First-principles data

AgCs2Cl7 [I4/mmm, no. 139], (010) slab, 11.3 Å film | hybrid DFT (HSE06) | ionization potential: 7.6 eV
SnZrS4 [Imma, no. 74], (110) slab, 10.3 Å film | DFT (LDA) | ionization potential: 6.4 eV
FeP4, slab cut parallel to the (110) plane, about 9 Å thick, with As for the outermost P | HSE12 | ionization potential: 5.6 eV
TlCaTeI, substitutional sulfur on the iodine site in a sheet, 1 in 9 | HISS (remark: doubtful) | ionization potential: 6.5 eV
SnPb3S4 [R-3m, no. 166], (10-10) slab, 3.6 Å film | DFT (LDA) | ionization potential: 4.8 eV
AlCaSiN3 [P21, no. 4], (100) slab, 14.7 Å film | DFT (r2SCAN) | ionization potential: 3.7 eV
PbCa2Br6 [C2/m, no. 12], 2D slab, 2 layers | HSE06+D3 | ionization potential: 7.6 eV
Pb5S2SeTe2 [Imm2, no. 44], (010) slab, 12.4 Å film | DFT (r2SCAN) | ionization potential: 4.6 eV